| Compound | Space group | System | Theory | Remark | Result |
|---|---|---|---|---|---|
| methyl-functionalized amorphous SiO2 (model of SiOCH) with 2.8 Si-CH3/nm² and 1.4 OH/nm² | - | reaction O-H* + AlEt3 → O-AlEt2* + C2H6 (AlEt3 = triethylaluminium), in-plane cell area 1.45 nm² | optB88-vdW//r2SCAN+rVV10 | not checked against measurements; one patch of a glass that a learned potential made; the slab may have a lower form | reaction energy before product desorption, relative to the separated reactants -2.76 eV; E(separated products) − E(separated reactants) -2.21 eV; ΔE, separated reactants → separated products, annealed surface -2.47 eV; reaction energy for desorption of the gaseous product 0.54 eV |
| elementary step SiHI* → SiI* + H* on the Si-terminated (011) surface of MnP-type RhSi (axes b < a < c) | - | - | RPBE//rev-vdW-DF2 | - | Ea from the adsorbed reactant 0.41 eV |
| Ir2LaGe2 | P4/nmm | relaxed using the r2SCAN functional | r2SCAN + Boltzmann transport with a constant mean free path | this method missed its lab check; so anisotropic that a polycrystal's value can lie far from the mean | Hall carrier concentration nH at 295 K (from the magnitude of the mean RH) 1.83 ×10²² cm⁻³; ratio of Hall mobility to mean free path (in nm) at 295 K 2.13 cm² V⁻¹ s⁻¹ |
| gas-phase reaction e + BeBr → Be⁺ + Br + 2e | - | - | PBE0-D3(BJ)//ωB97X-D3(BJ) | not checked against measurements | 0 K thermochemical threshold energy 12.40 eV |